Simulation summary

Within r2SCAN meta-GGA, CrB-type NiB ([010]–[100] shear strain: +4.5%) is found to have a mean distance to the nearest neighbour of 1.934 Å, a shortest distance from Ni to its first shell of neighbours of 2.085 Å and a longest distance from Ni to its first shell of neighbours of 2.189 Å. Li2HgSiSe2Te2 (space group Fmm2, no. 42) ([010]–[100] shear strain: +2.4%) was studied in HSE06 hybrid DFT, where its mean distance to the nearest neighbour equals 2.464 Å, its shortest distance from Hg to its first shell of neighbours equals 2.785 Å and its longest distance from Hg to its first shell of neighbours equals 2.820 Å. O1-NiO2 (space group P-3m1, no. 164) (+1.5% [1-100] uniaxial strain, lateral dimensions fixed) was studied in r2SCAN+D3(BJ), where its mean distance to the nearest neighbour equals 1.864 Å, its shortest distance from O to its first shell of neighbours equals 1.864 Å and its longest distance from O to its first shell of neighbours equals 1.873 Å. Within r2SCAN meta-GGA, ZnP2 (space group I4122) (on the lattice of CdP2) is found to have a mean distance to the nearest neighbour of 2.358 Å and a mean distance from the Zn site to its 4 nearest neighbours of 2.630 Å. Within r2SCAN meta-GGA, MoPt4 (space group I4/m) (+1% biaxial strain in the (001) plane, other dimensions held) is found to have a mean distance to the nearest neighbour of 2.755 Å, a shortest distance from Mo to its first shell of neighbours of 2.768 Å and a longest distance from Mo to its first shell of neighbours of 2.819 Å. cubic Hf3N4 (space group I-43d) (+3% uniaxial strain along [110], other dimensions held) was studied in r2SCAN meta-GGA, where its mean distance to the nearest neighbour equals 2.171 Å, its shortest distance from Hf to its first shell of neighbours equals 2.165 Å and its longest distance from Hf to its first shell of neighbours equals 2.646 Å. Within r2SCAN meta-GGA, intermetallic Pt6CdAg3 (space group Pm, no. 6) (+2.25% biaxial (010) strain at constant perpendicular cell length) is found to have a mean distance to the nearest neighbour of 2.811 Å, a shortest distance from Cd to its first shell of neighbours of 2.811 Å and a longest distance from Cd to its first shell of neighbours of 2.948 Å. GeSiC2 (space group R3m, no. 160) ([1-100]–[0001] shear strain: +1.2%) was studied in r2SCAN meta-GGA, where its mean distance to the nearest neighbour equals 1.773 Å, its shortest distance from Si to its first shell of neighbours equals 1.926 Å and its longest distance from Si to its first shell of neighbours equals 1.933 Å. Within r2SCAN meta-GGA, Pd3Zn (space group Pmmm) is found to have a mean distance to the nearest neighbour of 2.696 Å, a lattice constant a of 2.798 Å, a lattice constant b of 3.694 Å, a lattice constant c of 5.622 Å and a mean distance from the Pd site to its 12 nearest neighbours of 2.748 Å. Within r2SCAN meta-GGA, chalcostibite CuSbS2 (+1% [001] uniaxial strain, lateral dimensions fixed) is found to have a mean distance to the nearest neighbour of 2.328 Å, a shortest distance from Sb to its first shell of neighbours of 2.435 Å and a longest distance from Sb to its first shell of neighbours of 2.586 Å. Within r2SCAN meta-GGA, Hf2N2S (space group P-3m1) (+2.25% uniaxial strain along [0001], other dimensions held) is found to have a mean distance to the nearest neighbour of 2.255 Å, a shortest distance from S to its first shell of neighbours of 2.838 Å and a longest distance from S to its first shell of neighbours of 3.166 Å. ZnSbS (space group Pmn21) (on the lattice of CoSbS) was studied in r2SCAN meta-GGA, where its mean distance to the nearest neighbour equals 2.319 Å and its mean distance from the Zn site to its 6 nearest neighbours equals 2.445 Å. 3R-MoS2 (space group R3m) (+3% uniaxial strain along [0001], other dimensions held) was studied in r2SCAN+D3(BJ), where its mean distance to the nearest neighbour equals 2.402 Å, its shortest distance from Mo to its first shell of neighbours equals 2.402 Å and its longest distance from Mo to its first shell of neighbours equals 2.403 Å. Within HSE06 hybrid DFT, the scandium yttrium gallium nitride ScY2Ga2N5 (space group R3m, no. 160) (fixed ScIn2Ga2N5 cell) is found to have a mean distance to the nearest neighbour of 2.014 Å and a mean distance from the Y site to its 4 nearest neighbours of 2.163 Å. the thallium copper sulfide TlCu3S2 (space group P-3m1, no. 164) (fixed KCu3S2 cell) was studied in r2SCAN meta-GGA, where its mean distance to the nearest neighbour equals 2.357 Å and its mean distance from the Tl site to its 6 nearest neighbours equals 3.313 Å. wurtzite GaN (+2.4% [1-100] uniaxial strain, lateral dimensions fixed) was studied in r2SCAN meta-GGA, where its mean distance to the nearest neighbour equals 1.964 Å, its shortest distance from N to its first shell of neighbours equals 1.964 Å and its longest distance from N to its first shell of neighbours equals 1.973 Å. Within r2SCAN meta-GGA, HgSnSTe (space group C2/m, no. 12) (fixed PbSnSTe cell) is found to have a mean distance to the nearest neighbour of 2.814 Å and a mean distance from the Hg site to its 6 nearest neighbours of 3.182 Å. the titanium tantalum cobalt germanide TiTaCo2Ge2 (space group P4mm, no. 99) (fixed TiTaV2Ge2 cell) was studied in r2SCAN meta-GGA, where its mean distance to the nearest neighbour equals 2.551 Å and its mean distance from the Co site to its 8 nearest neighbours equals 2.513 Å. the manganese carbide Mn2C (space group I4/mcm, no. 140) (fixed Mn2B cell) was studied in r2SCAN meta-GGA, where its mean distance to the nearest neighbour equals 2.092 Å and its mean distance from the C site to its 10 nearest neighbours equals 2.103 Å. Within HSE06 hybrid DFT, Na2YBiSe4 (space group P2/m) (on the lattice of Na2AcBiSe4) is found to have a mean distance to the nearest neighbour of 3.000 Å and a mean distance from the Y site to its 6 nearest neighbours of 2.936 Å. Within r2SCAN meta-GGA, PbZn4SSe4 (space group R3m, no. 160) (fixed CdZn4SSe4 cell) is found to have a mean distance to the nearest neighbour of 2.423 Å and a mean distance from the Pb site to its 4 nearest neighbours of 2.849 Å. Within r2SCAN meta-GGA, CaHSCl (space group P6_3mc, no. 186) (fixed SrHSCl cell) is found to have a mean distance to the nearest neighbour of 2.127 Å and a mean distance from the Ca site to its 6 nearest neighbours of 2.914 Å. IrPS (space group P213) (+3.6% uniaxial strain along [001], other dimensions held) was studied in HSE06 hybrid DFT, where its mean distance to the nearest neighbour equals 2.237 Å, its shortest distance from P to its first shell of neighbours equals 2.182 Å and its longest distance from P to its first shell of neighbours equals 2.389 Å. Within r2SCAN meta-GGA, Ta2V3Mn (space group R-3m) (on the lattice of Zr2V3Mn) is found to have a mean distance to the nearest neighbour of 2.616 Å and a mean distance from the Ta site to its 16 nearest neighbours of 3.043 Å. delafossite AgAlO2 (space group R-3m, no. 166) ([0001]–[11-20] shear strain: +4.5%) was studied in r2SCAN meta-GGA, where its mean distance to the nearest neighbour equals 1.965 Å, its shortest distance from Al to its first shell of neighbours equals 1.916 Å and its longest distance from Al to its first shell of neighbours equals 1.919 Å. Within r2SCAN meta-GGA, intermetallic Ir3InAl2 (space group P4/mmm, no. 123) (fixed Ni3InAl2 cell) is found to have a mean distance to the nearest neighbour of 2.520 Å and a mean distance from the Ir site to its first shell of neighbours of 2.693 Å. Within r2SCAN meta-GGA, intermetallic LiNbPtCd (space group F-43m, no. 216) (fixed LiNbPtZn cell) is found to have a mean distance to the nearest neighbour of 2.663 Å and a mean distance from the Cd site to its 8 nearest neighbours of 2.663 Å. Within DFT (PBEsol), intermetallic RuCuAl2 (space group Cm, no. 8) (fixed NiCuAl2 cell) is found to have a mean distance to the nearest neighbour of 2.475 Å and a mean distance from the Ru site to its 13 nearest neighbours of 2.653 Å. Cs2H2FBr3 (space group Fmm2) (on the lattice of Cs2H2FCl3) was studied in HSE06 hybrid DFT, where its mean distance to the nearest neighbour equals 2.001 Å and its mean distance from the Br site to its first shell of neighbours equals 1.799 Å. Within HSE06 hybrid DFT, Ag3SbSe3 (space group R3c, no. 161) (fixed Ag3SbS3 cell) is found to have a mean distance to the nearest neighbour of 2.542 Å and a mean distance from the Se site to its 4 nearest neighbours of 2.630 Å. Within r2SCAN meta-GGA, tetragonal WO3 (space group P4/ncc, no. 130) (+3% [110] uniaxial strain, lateral dimensions fixed) is found to have a mean distance to the nearest neighbour of 1.822 Å, a shortest distance from O to its first shell of neighbours of 1.740 Å and a longest distance from O to its first shell of neighbours of 1.930 Å. intermetallic TiZr2 (space group I4/mmm, no. 139) (fixed HfZr2 cell) was studied in r2SCAN meta-GGA, where its mean distance to the nearest neighbour equals 3.092 Å and its mean distance from the Ti site to its 12 nearest neighbours equals 3.125 Å.